Computed values

O vacancy near the interface in HfO2/SiO2/Si(110), 2.2 Å into the amorphous SiO2 from interface 2, the first interface of SiO2 with HfO2, at a site bonded to 1 Hf + 1 Si; TASK (remark: one site in one model; the same calculation in HSE06 missed its lab check); effective correlation energy U (charge +1) 0.51 eV
substitutional N at the O site in amorphous InGaZnO4 quenched at 270 K/ps, O site originally coordinated by two Zn (2.00, 2.00 Å), one In (2.09 Å) and one Ga (2.26 Å); DD-PBE0 (remark: a learned potential made the glass; not checked against measurements, and a related check on crystals missed; a single hole may be bound too weakly; one site in one model; includes a lasting rearrangement of the glass); effective correlation energy U 0.00 eV
O_i in a-In2O3, at a site where it rests at charge 0 as a peroxide ion, with O bonded to In at 2.24 Å, In at 2.37 Å, In at 2.47 Å, and O bonded to In at 2.28 Å, In at 2.29 Å, In at 2.31 Å; HISS (remark: a learned potential made the glass; not checked against measurements, and a related check on crystals missed; a single hole may be bound too weakly; one site in one model); effective correlation energy U -0.70 eV
near-interface Si dangling bond with three Si back-bonds at SiO2/Si(001), d_int = 0.8 Å (in Si, from interface #2); TASK (remark: one site in one model; the same calculation in HSE06 failed its lab check); effective correlation energy U (charge 0) 1.05 eV
Si_2Ge≡Si• center near the nitrided SiO2/Si0.75Ge0.25(110) interface (Si0.75Ge0.25 strained to match Si), in the Si0.75Ge0.25, 0.7 Å away from interface 1; DFT (r2SCAN) (remark: one site in one model; the same calculation in HSE06 failed its lab check on Si and SiC); effective correlation energy U (charge 0) 0.73 eV
O-site N dopant in amorphous InGaZnO (In/Ga/Zn = 2/3/1), on a threefold-coordinated O site with Ga (1.84, 1.85 Å) and In (2.16 Å) neighbors in the pristine host; DD-PBE0 (remark: a learned potential made the glass; not checked against measurements, and a related check on crystals missed; a single hole may be bound too weakly; one site in one model); effective correlation energy U 1.00 eV
oxygen interstitial (O_i) in a-In-Ga-Zn-O with In:Ga:Zn = 4:1:1, at a site where it rests at charge 0 as a peroxide ion, with O bonded to Zn at 2.08 Å, In at 2.16 Å, and O bonded to In at 2.18 Å, In at 2.31 Å, Zn at 2.36 Å; DFT (r2SCAN) (remark: a learned potential made the glass; not checked against measurements, and a related check on crystals missed; a single hole may be bound too weakly; one site in one model); effective correlation energy U -0.48 eV
N_O in amorphous In-Zn oxide (In:Zn = 1:2), O site originally coordinated by two Zn at 1.95 and 1.98 Å and two In at 2.17 and 2.28 Å; DFT (r2SCAN) (remark: a learned potential made the glass; not checked against measurements, and a related check on crystals missed; a single hole may be bound too weakly; one site in one model; in a larger cell the conduction band may take its electrons); effective correlation energy U 0.84 eV